{"formula": "VAl₄O₇", "sg": "Cmcm", "case": "Ta at the vanadium position, 1 out of 4", "xc": "HISS", "theoretical electronic gap between occupied and empty levels [eV]": 1.669, "total magnetic moment per cell [Bohr magnetons]": 6, "largest atomic spin magnetic moment [Bohr magnetons]": 2.465}
{"formula": "Ga₅AlP₃Sb₃", "sg": "Pmm2", "case": "neutral Ga monovacancy (site 4 of 5), periodic cell with 24 atoms", "xc": "HSE06", "theoretical electronic gap between occupied and empty levels [eV]": 0.000}
{"formula": "In₂GaAs₂Sb", "sg": "Pmm2", "case": "S at the As position (site 3 of 4), 1 out of 8", "xc": "r2SCAN", "theoretical electronic gap between occupied and empty levels [eV]": 0.000}
{"formula": "FrCoBr₃", "sg": "P6₃/mmc", "case": "neutral Co monovacancy, periodic cell with 30 atoms", "xc": "HSEsol", "theoretical electronic gap between occupied and empty levels [eV]": 0.573, "total magnetic moment per cell [Bohr magnetons]": 17, "largest atomic spin magnetic moment [Bohr magnetons]": 2.858}
{"formula": "Mg₆Nb₄O₁₅F", "sg": "Cm", "xc": "DSH", "theoretical electronic gap between occupied and empty levels [eV]": 3.712, "largest atomic spin magnetic moment [Bohr magnetons]": 0.472}
{"formula": "Cd₅HgSe₄Te₂", "sg": "P3m1", "case": "neutral O interstitial, periodic cell with 36 atoms", "xc": "HSE06", "theoretical electronic gap between occupied and empty levels [eV]": 0.198}
{"formula": "In4Se3S", "case": "neutral In vacancy (site 3 of 8) in a sheet, 32-atom cell", "xc": "HSE06", "theoretical electronic gap between occupied and empty levels [eV]": 0.000}
{"formula": "KRhO2", "sg": "R-3m", "case": "N substituting for O, 25% N", "xc": "LDA", "theoretical electronic gap between occupied and empty levels [eV]": 0.000}
{"formula": "2H epsilon-GaSe", "case": "Pb at the Se position (site 2 of 2), 1 out of 16", "xc": "TASK", "theoretical electronic gap between occupied and empty levels [eV]": 0.000}
{"formula": "Ga₃Al₂BAs₆", "sg": "P1", "case": "Pb at the Al position (site 1 of 2), 1 out of 4", "xc": "LDA", "theoretical electronic gap between occupied and empty levels [eV]": 0.000}
{"formula": "Eu₂SiS₄", "sg": "P2₁/m", "xc": "PBEsol+SOC", "theoretical electronic gap between occupied and empty levels [eV]": 0.000}
{"formula": "ZnMn2SnO6", "sg": "R3", "xc": "HSE06", "theoretical electronic gap between occupied and empty levels [eV]": 1.181, "largest atomic spin magnetic moment [Bohr magnetons]": 4.221}
{"formula": "α-TeO2", "sg": "P41212", "case": "P substituting for Te, 1 in 8", "xc": "r2SCAN", "remark": "doubtful", "theoretical electronic gap between occupied and empty levels [eV]": 0.351}
{"formula": "Ti₃Si₅C₈", "sg": "P3m1", "case": "P at the C position (site 2 of 8), 12.5% P doping", "xc": "HSE06", "theoretical electronic gap between occupied and empty levels [eV]": 0.000}
{"formula": "SrCaAuN", "sg": "P2₁/m", "case": "Ba at the Ca position, 1 out of 8", "xc": "r2SCAN+rVV10", "theoretical electronic gap between occupied and empty levels [eV]": 0.000}
{"formula": "ordered ZrSe₀.₅Te₁.₅", "case": "Nb at the Zr position (next to 6 Te) in a sheet, 1 out of 12", "xc": "HSE06", "theoretical electronic gap between occupied and empty levels [eV]": 0.000}
{"formula": "Zr₂PdS₄", "sg": "I4₁/amd", "case": "neutral Zr on the Pd site, periodic cell with 28 atoms", "xc": "HSE06", "remark": "doubtful: the moment doesn't fit the electron count, so bands are partly filled on this k-mesh", "theoretical electronic gap between occupied and empty levels [eV]": 0.000, "total magnetic moment per cell [Bohr magnetons]": 0.500, "largest atomic spin magnetic moment [Bohr magnetons]": 0.209}
{"formula": "SnGe₅Te₆", "sg": "Pm", "case": "C at the Ge position (site 3 of 3), 1 out of 10", "xc": "SOGGA11", "theoretical electronic gap between occupied and empty levels [eV]": 0.000}
{"formula": "SnGe₂C", "sg": "P-6m2", "case": "neutral Ge on the Sn site, periodic cell with 32 atoms", "xc": "rVV10", "theoretical electronic gap between occupied and empty levels [eV]": 0.000}
{"formula": "AgInSe₂", "sg": "R-3m", "case": "vanadium at the Ag position, 1 out of 7", "xc": "HSE06", "remark": "doubtful: the moment doesn't fit the electron count, so bands are partly filled on this k-mesh", "theoretical electronic gap between occupied and empty levels [eV]": 0.000, "total magnetic moment per cell [Bohr magnetons]": 3, "largest atomic spin magnetic moment [Bohr magnetons]": 2.748}
{"formula": "Cd4ZnSTe4", "sg": "Cm", "case": "Bi substituting for Te (site 2 of 4), 1 in 12", "xc": "vdW-DF3-opt2", "theoretical electronic gap between occupied and empty levels [eV]": 0.000}
{"formula": "cinnabar CdTe", "sg": "P3₁21", "case": "Se at the Te position, 1 out of 12", "xc": "optB86b-vdW", "theoretical electronic gap between occupied and empty levels [eV]": 0.067}
{"formula": "InMn₂GaO₆", "sg": "R3", "case": "neutral In on the Mn site (site 1 of 2), periodic cell with 40 atoms", "xc": "HSE06", "theoretical electronic gap between occupied and empty levels [eV]": 0.000, "total magnetic moment per cell [Bohr magnetons]": 28, "largest atomic spin magnetic moment [Bohr magnetons]": 4.441}
{"formula": "BPSe4", "sg": "I-4", "case": "neutral H interstitial, 30-atom cell", "xc": "HSE06", "theoretical electronic gap between occupied and empty levels [eV]": 0.929, "total magnetic moment per cell [Bohr magnetons]": 1, "largest atomic spin magnetic moment [Bohr magnetons]": 0.222}
{"formula": "cubic antiperovskite Ca3GeO", "sg": "Pm-3m", "case": "Ba substituting for Ca, 1 in 21", "xc": "PBEsol", "remark": "doubtful: the k-points may have missed a band edge, or a crossing of bands", "theoretical electronic gap between occupied and empty levels [eV]": 0.117}
{"formula": "In6AlAs5Sb2", "sg": "P1", "case": "neutral In-on-Sb antisite (next to 1 Al and 3 In), 28-atom cell", "xc": "rSCAN", "theoretical electronic gap between occupied and empty levels [eV]": 0.000}
{"formula": "Ag₃Hg₂In₃Te₈", "sg": "P-4", "case": "Al at the Hg position (site 1 of 2), 1 out of 4", "xc": "PBEsol", "theoretical electronic gap between occupied and empty levels [eV]": 0.000}
{"formula": "Pb₃Sn₂S₂Se₃", "sg": "R3m", "xc": "PBEsol", "theoretical electronic gap between occupied and empty levels [eV]": 0.016}
{"formula": "HgCrF6", "sg": "R-3", "case": "Zn substituting for Hg, 1 in 4", "xc": "HSE06", "theoretical electronic gap between occupied and empty levels [eV]": 2.797, "total magnetic moment per cell [Bohr magnetons]": 8, "largest atomic spin magnetic moment [Bohr magnetons]": 1.939}
{"formula": "Ag2CuPTe4", "sg": "I-4", "case": "Cd substituting for Ag (site 2 of 2), 1 in 8", "xc": "PBEsol", "theoretical electronic gap between occupied and empty levels [eV]": 0.000}
{"formula": "Lu₂Ge₂O₇", "sg": "C2/m", "case": "Cl at the O position (site 3 of 3), 1 out of 21", "xc": "CAM-B3LYP", "theoretical electronic gap between occupied and empty levels [eV]": 4.724, "total magnetic moment per cell [Bohr magnetons]": 1, "largest atomic spin magnetic moment [Bohr magnetons]": 0.157}
{"formula": "Cs₂Li₃GaO₄", "sg": "Ibam", "case": "N at the O position, 1 out of 16", "xc": "TASK", "theoretical electronic gap between occupied and empty levels [eV]": 1.537}